DFT (r2SCAN) gives BiIrO4 (space group P21/c) a calculated fundamental gap including spin–orbit effects of 0.00 eV. r²SCAN+rVV10 predicts that Bi$_2$InSe$_4$ (space group R$\bar{3}$m, rhombohedral) has a calculated fundamental gap including spin–orbit effects of 0.00 eV.